DFT results

Q: What does r²SCAN give for LaRhTe (space group F4̄3m)?
A: The heat of formation is -1.3 eV per atom.

Task: estimate the MACE-MPA-0 (machine-learned potential) result for AgLi₄NBr₂ (space group R3̄m).
Answer: heat of formation -0.7 eV per atom

Task: estimate the PET-OMAD-S (machine-learned potential) result for AlSe (space group Fm3̄m) (remark: doubtful: it includes the strain energy of another functional's geometry).
Answer: heat of formation -0.5 eV per atom

Task: estimate the r2SCAN+D3(BJ) result for LaAlSe₂ (space group P2₁) (remark: doubtful: it includes the strain energy of another functional's geometry).
Answer: heat of formation -1.5 eV per atom